## adsorbed scandium atom on the Al/Sc-terminated (111) facet of Al3Sc in the cubic L1_2 phase, bulk-terminated surface
PBEsol + transition-state theory with r2SCAN vibrations results
remark: the same calculation in r2SCAN missed its lab check on pure metals' adatoms
log10 of the single-defect diffusivity in cm² s⁻¹ at 300 °C: -5.1
log10 surface mass diffusivity δD [cm³/s], stoichiometric crystal, 100 °C: -37.5
log10 surface mass diffusivity δD [cm³/s], stoichiometric crystal, 300 °C: -27.6
log10 surface mass diffusivity δD [cm³/s], stoichiometric crystal, 400 °C: -24.9

## reaction Ti(Cp)* → Ti* + (Cp)* on Al-terminated Al3Ti(110)
RPBE//rev-vdW-DF2 results
activation energy from the adsorbed reactant: 2.53 eV